Computed values

* FePd2Al3 (P4/mmm): MACE-MPA-0 (machine-learned potential) min. optical phonon freq. at Γ (imag. as negative) 85.24 cm⁻¹
* uranium trisilicide (Pm-3m): r2SCAN min. optical phonon freq. at Γ (imag. as negative) 175.9 cm⁻¹